First-principles data

Compound; Symmetry; System; Functional; Computed E_g [eV]
ordered Hf0.5Zr0.5O2; P-4m2; +0.8% uniaxial strain along [110]; GW (G0W0 from PBE); 5.8